Simulation summary

Crystal & Case & Theory & Remark & Result \\
\hline
Si$_{36}$O$_{75}$H$_{6}$ model of amorphous SiO$_{2}$ with a 1:6 OH-to-Si ratio & reaction Si-O + CH3OH → Si-OCH3 + H-O of one molecule with one Si-O bond, a single 1.61 Å bond, picked for its low product energy, between the attacked Si (bound to 4 O) and the leaving O (bound to 2 Si, bond angle 141°) & PBE0-D3(BJ) on r²SCAN+rVV10 geometries & the same calculation in r2SCAN+rVV10 missed its lab check on reaction energies; the glass is a bond-switching model & product-state energy with the free molecule plus empty glass as the zero of energy (negative = more stable) -0.62 eV \\
reaction CH3* → CH2* + H* on Si-terminated NiSi2(111) precovered with 5.2 CH3 per nm² & surface cell area 1.15 nm² & r²SCAN+rVV10//rev-vdW-DF2 & not checked against measurements & reaction energy for separately adsorbed reactants and products 0.79 eV \\
cleavage of CH$_{3}$NCHCCH$_{2}$* into CH$_{2}$CCHNCH$_{2}$* and H* on the Al/Cu-terminated (101) surface of θ-phase CuAl$_{2}$ & - & RPBE//rev-vdW-DF2 & not checked against measurements & reaction energy for separately adsorbed reactants and products 0.86 eV \\
reaction SiIN(C(CH3)(NCH3))(CH3)* → Me-amd* + SiI* on Sc/Si-terminated ScSi(010) (axes c < a < b) & Me-amd: N,N'-dimethylacetamidinate & rev-vdW-DF2 & not checked against measurements & reaction energy for separately adsorbed reactants and products -1.34 eV \\
Si(001)-2×1 surface terminated by a top layer of Ge, otherwise free of adsorbates & reaction SbH* → Sb* + H* (decomposition of an adsorbed fragment; the group's H moves to a surface Ge atom that is two bonds from its site) bridging the two atoms of one dimer (Ge and Ge), 2.36 nm² supercell & RPBE//r²SCAN+rVV10 & not checked against measurements; the path was followed in a higher electronic state & ΔE$_{rxn}$ (product minus reactant energy) 0.20 eV \\
elementary step CCHCH$_{2}$CHCCHCHCO* + * → CHCHCCHCH$_{2}$CHC* + CO* on Pt(111) & - & r²SCAN+rVV10//rev-vdW-DF2 & not checked against measurements & reaction energy for separately adsorbed reactants and products -0.74 eV \\
the reaction CH3C(O)2CHC(CH3)O* + O* → CH3C(O)2CHC(CH2)O* + OH* on Rh(100) & - & r²SCAN+rVV10//rev-vdW-DF2 & not checked against measurements & reaction energy for separately adsorbed reactants and products -0.61 eV \\
Ti(0001) with 0.8 I per nm² on its terrace & etch step *TiI3 + *I → TiI4(g) (the Ti is an adatom, and takes I from the terrace), 1.19 nm² cell & r²SCAN+rVV10 & not checked against measurements; r2SCAN+rVV10's magnetism here may be an artefact & E$_{rxn}$ to the isolated products 6.74 eV; ΔE$_{rxn}$ (to adsorbed products) 0.35 eV; desorption energy (E$_{des}$) of the gas-phase product 6.38 eV \\
reaction Ru(C2H5)Cp(CO)2* + H* → RuCp(CO)2* + C2H6* on Ru(10-11) & - & optB88-vdW//rev-vdW-DF2 & this method puts whole depositions too far uphill & reaction energy for separately adsorbed reactants and products -0.90 eV \\
β-Si3N4(0001) with 6.0 NH2 and 6.0 NH per nm² & etch step (*N)SiF3 + Cl2(g) → *NCl + SiClF3(g) (Cl2 breaking the last Si-N back bond; once the site has reacted with 2 HF; the site also has a dative bond), 1.50 nm² cell & rev-vdW-DF2//r²SCAN+rVV10 & not checked against measurements; other bonds change too; the reference surface relaxed to a lower form & net energy change from isolated reactants to isolated products 0.02 eV \\
reaction of adsorbed N,N'-dimethylacetamidinate with adsorbed H$_{2}$O to give adsorbed N,N'-dimethylacetamidine and adsorbed OH on Co(0001) & HMe-amd: N,N'-dimethylacetamidine, Me-amd: N,N'-dimethylacetamidinate & optB88-vdW//rev-vdW-DF2 & not checked against measurements & reaction energy for separately adsorbed reactants and products -0.23 eV \\
amorphous MgSiO$_{3}$ network & reaction Si-O + HCl → Si-Cl + H-O of one molecule with one Si-O bond, for one 1.63 Å Si–O bond chosen for a low-energy transition state, attacked Si bonded to 4 O, leaving O bonded to 1 Si and 2 Mg at 113° and 127° to that bond & PBE0-D3(BJ) on r²SCAN+rVV10 geometries & the same calculation in r2SCAN+rVV10 missed its lab check on reaction energies; a learned potential made the glass; other bonds change too; the search is unsure in glasses with a metal; the molecule falls apart with no barrier; the attacked bond doesn't fully break & product-state energy with the free molecule plus empty glass as the zero of energy (negative = more stable) 0.12 eV \\
hydrogen loss from adsorbed SiH$_{2}$CH$_{3}$ (SiH$_{2}$CH$_{3}$* → SiHCH$_{3}$* + H*) on the Ni/Si-terminated NiSi(010) slab with bulk axes b < a < c & - & RPBE//rev-vdW-DF2 & not checked against measurements; a bond is so stretched that an adsorbate may be little more than its pieces & reaction energy for separately adsorbed reactants and products -0.58 eV \\
elementary step SiFN(CH$_{3}$)$_{2}$* → N(CH$_{3}$)$_{2}$* + SiF* over Si/Ti-terminated C54-TiSi$_{2}$(131) with lattice axes ordered a < b < c & - & rev-vdW-DF2 & not checked against measurements & reaction energy for separately adsorbed reactants and products 0.36 eV \\
reaction Zr(CH3O)(MeCp)(CH3)* → Zr(CH3O)(CH3)* + (MeCp)* on Si-terminated ZrSi2(021) (axes c < a < b) & - & rev-vdW-DF2 & this method puts whole depositions too far uphill & reaction energy for separately adsorbed reactants and products 0.80 eV \\
the reaction CH3C* → CH3* + C* on Al/Co-terminated CoAl(110) & - & r²SCAN+rVV10//rev-vdW-DF2 & not checked against measurements; the slab's lower magnetic state isn't used & reaction energy for separately adsorbed reactants and products 0.26 eV \\
m-HfO$_{2}$(-111) surface, adsorbate-free & reaction AlMe2* → AlMe* + Me* (further dissociation; following AlMe3 → AlMe2* + Me*; the grafted Al is bonded to two O of the surface), 1.31 nm² supercell & HSE06-D3(BJ)//r²SCAN+rVV10 & not checked against measurements & ΔE$_{rxn}$ (product minus reactant energy) 0.89 eV; reaction energy (to the product, at the best site found) 0.72 eV \\
dissociation of adsorbed CH$_{3}$N into CH$_{3}$* and N* on Al-terminated Ni$_{2}$Al$_{3}$(10-11) & - & r²SCAN+rVV10//rev-vdW-DF2 & not checked against measurements & reaction energy for separately adsorbed reactants and products -1.36 eV \\
H$_{2}$O(ads) → OH(ads) + H(ads) on Mo(321) at an I precoverage of 6.3 nm⁻² & surface cell area 1.11 nm² & rev-vdW-DF2 & not checked against measurements & reaction energy for separately adsorbed reactants and products -1.18 eV \\
amorphous Ta$_{3}$N$_{5}$ network & reaction Ta-N + NH3 → Ta-NH2 + H-N of one molecule with one Ta-N bond, one representative scissile bond (2.06 Å), attacked Ta centre bound to 5 N, leaving-group N bound to 4 Ta at 100°, 112° and 134° to the scissile bond & PBE0-D3(BJ) on r²SCAN+rVV10 geometries & the same calculation in r2SCAN+rVV10 missed its lab check on reaction energies; a learned potential made the glass; other bonds change too; the search is unsure in glasses with a metal; the attacked bond doesn't fully break & product-state energy with the free molecule plus empty glass as the zero of energy (negative = more stable) 1.30 eV \\
(2×1)-reconstructed Ge(100) carrying one Br on every dimer atom & etch step (*Ge)2GeBr2 + F(g) → (*Ge)GeBr2F + *Ge• (F• breaking the Ge-Ge back bond; once the site has reacted with 1 Br2), 1.28 nm² surface cell & HSE06-D3(BJ)//r²SCAN+rVV10 & not checked against measurements; includes the strain of a crowded layer; its electronic state is in doubt; one ligand starts as a bridge to another atom; other bonds change too & ΔE$_{rxn}$ (separated reactants → product) -3.81 eV \\
the reaction Si3H8* → SiH3SiH2* + SiH3* on Ni-terminated δ-Ni2Si(100) (axes b < a < c) precovered with 2.9 PF3 per nm² & 1.05 nm² cell & optB88-vdW//rev-vdW-DF2 & not checked against measurements; the layer rearranges into a higher form than its reference, and a lower one may exist; an adsorbate has partly split; it may split as it lands & reaction energy for separately adsorbed reactants and products -1.01 eV \\
GaN(0001), with three F for every four top Ga atoms & ligand transfer F* + SiHCl(CH3)2 → Cl* + SiHF(CH3)2, which hands Cl to a top Ga atom (originally bonded to 3 N and 3 F), 1.40 nm² cell & HSE06-D3(BJ)//r²SCAN+rVV10 & not checked against measurements; other bonds change too; the polar slab has an unscreened field & E(separated products) − E(most strongly bound state found) 1.57 eV \\
otherwise H-covered Si(001)-(2×1) with SB steps (rebonded) & reaction Br* + H* → HBr(g) (recombinative desorption) at the two atoms of the upper terrace's last dimer (Si-Br and Si-H), 4.73 nm² surface cell & HSE06-D3(BJ)//r²SCAN+rVV10 with a ωB97M-V cluster correction & not checked against measurements; a structure isn't fully relaxed & energy of reaction to the separated products 3.13 eV \\